{"compound": "CaCu2Ge(10-10) surface", "space_group": "No. 194", "system": "3.6 Å thick layer", "method": "PBEsol", "work function [eV]": 3.33}
{"compound": "CoCrP2", "space_group": "P21/m", "system": "(001) surface, 5.8 Å film", "method": "N12", "work function [eV]": 5.08}
{"compound": "Fe3Al2Ge(10-10) surface", "space_group": "No. 194", "system": "8.4 Å thick layer", "method": "r2SCAN", "work function [eV]": 4.43}
{"compound": "NaCl-type RuH(110) surface", "system": "8.4 Å thick layer", "method": "HISS", "work function [eV]": 4.07}
{"compound": "HfZr2(10-10) surface", "space_group": "No. 191", "system": "8.6 Å thick layer", "method": "r²SCAN+D3(BJ)-ATM", "work function [eV]": 3.22}
{"compound": "RhAl6Ge2(10-10) surface", "space_group": "No. 189", "system": "11.6 Å thick layer", "method": "HSE06", "work function [eV]": 3.75}
{"compound": "RuCu5(100) surface", "space_group": "No. 12", "system": "15.4 Å thick layer", "method": "optB88-vdW", "work function [eV]": 4.96}
{"compound": "ScTiSnN(11-20) surface", "space_group": "No. 186", "system": "7.9 Å thick layer", "method": "LDA", "work function [eV]": 3.26}
{"compound": "Zr3CoNi2Al3", "system": "film, in (10-10) orientation,, ~12 Å thick, indexed on the ordered crystal's axes, outermost Ni replaced by Fe", "method": "r2SCAN", "remark": "doubtful", "work function [eV]": 3.74}
{"compound": "WMoCr", "system": "(100) film, about 9 Å thick (on the ordered crystal's own axes), with V for the outermost Cr", "method": "r2SCAN", "work function [eV]": 4.04}
{"compound": "PdNiP", "system": "film, in (100) orientation,, ca. 14 Å thick, in the ordered crystal's own setting", "method": "optB88-vdW", "work function [eV]": 5.27}
{"compound": "Cu8In(100) surface", "space_group": "No. 139", "system": "15.5 Å thick layer", "method": "HSE03", "work function [eV]": 4.20}
{"compound": "Fe2Pd3Ni(100) surface", "space_group": "No. 12", "system": "15.8 Å thick layer", "method": "HSE06", "remark": "doubtful", "work function [eV]": 4.22}
{"compound": "Rh2Si(100) surface", "space_group": "No. 62", "system": "10.7 Å thick layer", "method": "r2SCAN", "work function [eV]": 4.42}
{"compound": "Au6Cu5In", "system": "film, in (001) orientation,, ≈13-Å-thick layer, film plane {110} in the underlying cubic frame, outermost Au exchanged for Ag", "method": "r2SCAN", "work function [eV]": 4.68}
{"compound": "ScCoTiSi2(010) surface", "space_group": "No. 12", "system": "3.9 Å thick layer", "method": "HSE06", "work function [eV]": 4.15}
{"compound": "BaRuP(100) surface", "space_group": "No. 129", "system": "6.0 Å thick layer", "method": "LDA", "work function [eV]": 3.14}
{"compound": "L12 MnPt3(311) surface", "system": "5.8 Å thick layer", "method": "PBEsol+SOC", "work function [eV]": 5.06}
{"compound": "CoPd", "system": "(0001) film, about 8 Å thick ({111} on the underlying cubic axes)", "method": "PBEsol", "work function [eV]": 5.06}
{"compound": "LaTi2Ga4(100) surface", "space_group": "No. 139", "system": "10.3 Å thick layer", "method": "r²SCAN+SOC", "work function [eV]": 4.34}
{"compound": "NiCr2S4", "space_group": "C2/m", "system": "(001) surface, 5.1 Å film", "method": "r2SCAN", "remark": "doubtful", "work function [eV]": 5.61}
{"compound": "Nb2CSe2", "system": "freestanding sheet", "method": "HISS", "remark": "doubtful", "work function [eV]": 5.33}
{"compound": "MnPd10", "space_group": "C2/m", "system": "(001) surface, 17.7 Å film", "method": "r2SCAN", "remark": "doubtful", "work function [eV]": 4.68}
{"compound": "Ag2Cu3Al8(110) surface", "space_group": "No. 65", "system": "13.7 Å thick layer", "method": "r2SCAN", "work function [eV]": 4.34}
{"compound": "CaLa2P(11-20) surface", "space_group": "No. 166", "system": "8.0 Å thick layer", "method": "rMS-RPBEl", "work function [eV]": 2.55}
{"compound": "HfZrTa2Si2", "system": "film, in (100) orientation,, roughly 8 Å in thickness, outermost Ta sites occupied by Mo", "method": "HSE06", "remark": "doubtful", "work function [eV]": 4.24}
{"compound": "Cr3N2(0001) surface", "space_group": "No. 167", "system": "9.4 Å thick layer", "method": "vdW-DF-C09", "work function [eV]": 5.71}
{"compound": "Ti3In(110) surface", "space_group": "No. 225", "system": "4.6 Å thick layer", "method": "r2SCAN", "remark": "doubtful: the cells may differ in a second way, such as a distortion that only some of them made, so their differences needn't come from the stated change", "work function [eV]": 4.19}
{"compound": "CaYSe2F(100) surface", "space_group": "No. 129", "system": "5.9 Å thick layer", "method": "r2SCAN", "remark": "doubtful: the cell's symmetry or starting geometry may have kept it from a lower structure", "work function [eV]": 4.75}
{"compound": "Pd4In3Al", "space_group": "P4/mmm", "system": "(110) surface, 11.1 Å film", "method": "r2SCAN", "work function [eV]": 4.59}
{"compound": "Mg3Pd(11-20) surface", "space_group": "No. 194", "system": "4.6 Å thick layer", "method": "HSE06", "remark": "doubtful", "work function [eV]": 3.32}
{"compound": "FeRh5Ga4", "space_group": "P4/mmm", "system": "(110) surface, 8.4 Å film", "method": "HSE06", "work function [eV]": 4.80}